* SnY6Zn5 (C2/m, No. 12), indium substituting for zinc (InZn) (site 2 of 3), site fraction 1/10: MACE-MPA-0 (machine-learned potential) substitution energy -0.28 eV
* PdCuTe4 (P2/m), P substituting for Te (next to 1 Cu and 2 Pd), 1 in 32: r²SCAN+SOC (remark: doubtful: it includes the strain energy of another functional's geometry) substitution energy 0.60 eV
* perovskite BaO3Sn, silicon substituting for tin (SiSn), site fraction 1/8: mBEEF (remark: doubtful: it includes the strain energy of another functional's geometry) substitution energy -1.01 eV
* AgCu3La2 (Fmmm, No. 69), palladium substituting for silver (PdAg), site fraction 1/6: PET-MAD-S 1.6 (machine-learned potential) substitution energy -1.20 eV
* Ag2CuS4Sb (I-42m, No. 121), phosphorus substituting for sulfur (PS), site fraction 1/16: r2SCAN meta-GGA substitution energy 1.07 eV
* L12 GeNi3, niobium substituting for nickel (NbNi), site fraction 1/24: GAM substitution energy 1.13 eV
* BiMgRb (P4/nmm, No. 129), selenium substituting for bismuth (SeBi), site fraction 1/8: AM05 substitution energy -0.83 eV
* CrMo2W (F-43m, No. 216), antimony substituting for chromium (SbCr), site fraction 1/8: PET-OMat-S (machine-learned potential) substitution energy 1.71 eV
* AlAs4In5Sb2 (P1, No. 1), bismuth substituting for antimony (BiSb) (next to 1 Al and 3 In), site fraction 1/4: r²SCAN+SOC (remark: doubtful: it includes the strain energy of another functional's geometry) substitution energy 0.55 eV
* A15 GeNb3, tantalum substituting for germanium (TaGe), site fraction 1/8: HSE06 hybrid DFT substitution energy 0.58 eV
* GeNi4Si (P4mm, No. 99), iron substituting for nickel (FeNi) (12-fold site), site fraction 1/16: r²SCAN+rVV10 (remark: doubtful: it includes the strain energy of another functional's geometry) substitution energy 1.36 eV
* Na3NbS2Se2 (Fmm2, No. 42), antimony substituting for selenium (SbSe), site fraction 1/8: r2SCAN meta-GGA (remark: doubtful: it includes the strain energy of another functional's geometry) substitution energy 2.96 eV
* CdHgS2 (Pmc21, No. 26), tellurium substituting for sulfur (TeS) (site 2 of 2), site fraction 1/16: r²SCAN+SOC (remark: doubtful: it includes the strain energy of another functional's geometry) substitution energy 0.52 eV
* AlIn2Sc3 (P4/mmm, No. 123), germanium substituting for indium (GeIn), site fraction 1/8: HSE06 hybrid DFT substitution energy 0.04 eV
* LaPS (Pnma, No. 62), germanium substituting for phosphorus (GeP), site fraction 1/8: PBEsol+D3 (remark: doubtful: it includes the strain energy of another functional's geometry) substitution energy 0.95 eV
* Al3Rh2Ru (P4/mmm, No. 123), lead substituting for aluminum (PbAl) (8-fold site), site fraction 1/12: GAM (remark: doubtful: it includes the strain energy of another functional's geometry) substitution energy 3.31 eV
* bcc Na, titanium at a substitutional site (TiNa), site fraction 1/32: MS-B86bl (remark: doubtful: it includes the strain energy of another functional's geometry) substitution energy 2.54 eV
* CGa2Mo2 (P63/mmc, No. 194), aluminum substituting for gallium (AlGa), site fraction 1/16: HSE06 hybrid DFT substitution energy -0.01 eV
* L12 Fe3Pt, nickel substituting for platinum (NiPt), site fraction 1/8: BEEF-vdW (remark: doubtful: it includes the strain energy of another functional's geometry) substitution energy 0.54 eV
* Al2CV3 (P4132, No. 213), cadmium substituting for aluminum (Cd_Al), site fraction 1/8: PET-MAD-S 1.6 (machine-learned potential) substitution energy 1.53 eV
* BW2 (I4/mcm, No. 140), arsenic substituting for tungsten (AsW), site fraction 1/16: DFT-LDA (remark: doubtful: it includes the strain energy of another functional's geometry) substitution energy 2.53 eV
* Ag2MgS4Ti (I-4, No. 82), arsenic substituting for sulfur (AsS), site fraction 1/16: DFT-LDA (remark: doubtful: it includes the strain energy of another functional's geometry) substitution energy 2.62 eV
* rock-salt SnSe (Fm-3m), P substituting for Se, 1 in 16: r2SCAN meta-GGA (remark: doubtful) substitution energy 1.06 eV
* Cr (Im-3m), Co substituting for Cr, 1 in 32: GGA-PBEsol substitution energy 0.59 eV
* NTa2 (P-31m, No. 162), phosphorus substituting for nitrogen (PN) (site 2 of 2), site fraction 1/9: TM (remark: doubtful: it includes the strain energy of another functional's geometry) substitution energy 3.00 eV
* GeSb2Te4 (R3m, No. 160), titanium substituting for germanium (TiGe), site fraction 1/7: vdW-DF-cx (remark: doubtful: it includes the strain energy of another functional's geometry) substitution energy -0.21 eV
* kesterite Cu2Se4SnZn (I-4, No. 82), iodine substituting for selenium (ISe), site fraction 1/20: r2SCAN meta-GGA (remark: doubtful) substitution energy 0.84 eV
* w-BN (P63mc), F substituting for N, 1 in 36: r2SCAN meta-GGA substitution energy 7.02 eV
* Ga2O7Ti2 (P21/c, No. 14), cadmium substituting for gallium (CdGa), site fraction 1/8: GGA-PBEsol substitution energy 3.59 eV
* BaW2O6 (C2/m), K substituting for Ba, 1 in 4: r²SCAN-L (remark: doubtful: it includes the strain energy of another functional's geometry) substitution energy 3.22 eV
* monoclinic Ba2O4Ti, silicon substituting for titanium (SiTi), site fraction 1/4: r2SCAN meta-GGA substitution energy 0.37 eV
* ScPdIn2 (C2/m), Sn substituting for In (12-fold site), 1 in 16: PET-MAD-S 1.6 (machine-learned potential) substitution energy 0.11 eV